Computed values

hydroxylated (-111) face of monoclinic-phase HfO2 bearing 2.3 terminal and 2.3 bridging OH groups per square nanometer, O atom (in C3NiO3; bonded to C; one of 3 alike) of the adsorbed product of the step Ni(CO)4 → Ni(CO)3* + CO, surface concentration Γ = 0.76 nm⁻² by r2SCAN ΔSCF on r2SCAN+rVV10 geometries (remark: not checked against measurements; the product may have lower forms) → initial-state contribution to the O 1s core-level shift relative to O bonded to C in gas-phase Ni(CO)4 -0.42 eV
SiO2 on (11-20) 4H-SiC, O atom (bonded to 3 Si at 1.82 to 1.84 Å; 0.3 Å from the defect's centre; 2.5 Å into the 4H-SiC from the interface) at a C vacancy (charge +1; spin moment 1 μB; 2.2 Å into the 4H-SiC from the interface) in a stack by PBEsol ΔSCF on HSE06 geometries (remark: atoms' shifts narrowly missed their lab check; one small model of the interface; atoms move off their sites) → initial-state contribution to the O 1s core-level shift relative to the same atom without the defect 2.56 eV, final-state contribution to the O 1s core-level shift relative to the same atom without the defect -0.82 eV
SiO2-covered Si(001) (model #3), O atom (bonded to 2 Si at 1.62 to 1.64 Å with an angle of 144°; 4.1 Å from the defect's centre; 0.6 Å into the amorphous SiO2 from the interface) at a Si vacancy with added H (charge 0; spin moment 1 μB; 3.0 Å into the Si from the interface) in a stack by PBEsol ΔSCF on HSE06 geometries (remark: atoms' shifts narrowly missed their lab check; one small model of the interface; atoms move off their sites) → oxygen 1s chemical shift excluding final-state screening, referred to the average photoemission line inside the amorphous SiO2 film without the defect 0.13 eV, core-hole screening part of the oxygen 1s XPS peak shift from the mean position inside the defect-free amorphous SiO2 layer -0.96 eV
α-cristobalite SiO2(101) slab with single (Q3) silanols at a coverage of 4.9 nm⁻², O atom (in C4H13N2O3Si; bonded to 2 O) of the adsorbed product of the step O-SiH(NMe2)2* + O3 → O-Si(NMe2)2(OOOH)* (earlier: SiH(NMe2)3 binds at O-H and loses NMe2 as HNMe2), surface concentration Γ = 0.61 nm⁻² by r2SCAN ΔSCF on r2SCAN+rVV10 geometries (remark: its lab check passed, but had no case like this; the product may have lower forms) → O 1s core-level shift excluding final-state screening, relative to the same line of the substrate 3.32 eV
pristine hexagonal La2O3(0001), surface O atom (bonded to 4 La; 1.3 Å below the adsorbate-free surface's top heavy atom; one of 2 alike) beside reacted Si2Cl6 (split into Cl4Si2 (on La and O) and 2 × Cl (on La)), surface concentration Γ = 0.83 nm⁻² by r2SCAN ΔSCF on r2SCAN+rVV10 geometries (remark: its lab check passed, but had no case like this; the substrate's O line converged slowly; other products may be lower) → O 1s core-level shift excluding final-state screening, relative to the same line of the substrate -0.36 eV
(2×1)-reconstructed Si0.5Ge0.5(100) with each dimer atom capped by a single Cl, O atom (in Cl2MoO2; bonded to Mo, and to Si of the surface) of reacted MoO2Cl2 (turned into Cl3MoO2 (with Cl from the slab, on Si)), surface concentration Γ = 0.82 nm⁻² by r2SCAN ΔSCF on r2SCAN+rVV10 geometries (remark: not checked against measurements; one random arrangement of the alloy; other products may be lower) → initial-state contribution to the O 1s core-level shift relative to O bonded to Mo in gas-phase MoO2Cl2 0.23 eV
β-Si3N4(0001) surface with 6.0 NH2 and 6.0 NH groups per nm², O atom (in C5H13O2Si; bonded to C and Si; one of 2 alike) of the adsorbed product of the step N-H* + Si(nPr)(OMe)3 → N-Si(nPr)(OMe)2* + MeOH, surface concentration Γ = 0.67 nm⁻² by r2SCAN ΔSCF on r2SCAN+rVV10 geometries (remark: not checked against measurements; the product may have lower forms) → initial-state part of the O 1s shift (relative to O bonded to C and Si in gaseous Si(nPr)(OMe)3) -0.43 eV
hydroxyl-covered monoclinic ZrO2(-111) with a bridging OH density of 4.5 × 10¹⁴ cm⁻², O atom (in CH3O3S; bonded to S, and to Zr of the surface; one of 3 alike) of the adsorbed product of the step OH* + MeSO3H → O3SMe* + H2O, surface concentration Γ = 0.75 nm⁻² by r2SCAN ΔSCF on r2SCAN+rVV10 geometries (remark: not checked against measurements; the product may have lower forms) → initial-state part of the O 1s shift (relative to O bonded to S in gaseous MeSO3H) 0.36 eV